RPBE//r2SCAN+rVV10 gives an inhibitor layer of butyltrihydroxysilane (bound by Si(nBu)(OH)3 → SiC4H11O3* + ½ H2) on bare ruthenium(0001) (1.57 nm² of surface per supercell) (remark: r2SCAN+rVV10 missed its lab check on layers' densities and losses) a reaction energy per added molecule from 0 to 0.6 per nm² of 0.15 eV, a reaction energy per added molecule from 0.6 to 1.3 per nm² of 0.51 eV, a reaction energy per added molecule from 1.3 to 1.9 per nm² of -1.25 eV, a reaction energy per added molecule from 1.9 to 2.5 per nm² of 0.06 eV, a reaction energy per added molecule from 2.5 to 3.2 per nm² of 0.35 eV and a reaction energy per added molecule from 3.2 to 3.8 per nm² of -0.30 eV. PBE0-D3(BJ)//ωB97X-D3(BJ) predicts that the gas-phase dissociative electron attachment e⁻ + Mo(O)Et → MoO⁻ + C2H5 (remark: not checked against measurements; a ground state's spin is unsure) has a 0 K thermochemical threshold energy of 1.71 eV.